Simulation summary

According to HSE, the (110) surface of Nb3SiN (space group Cmcm) (9.4 Å film) has a work function Φ of 3.8 eV.